First-principles data

compound & method & maximum magnetic moment on an individual atom [Bohr magnetons] & magnetization [T] & abs(P(EF)) [%] & magnetic energy difference ΔE = E_other − EFM (lowest-energy other order) [meV per magnetic atom] \\
\hline
Heusler GaMnIr₂ & DFT-r2SCAN & 3.78 & 0.00 & 0.00 & -19 \\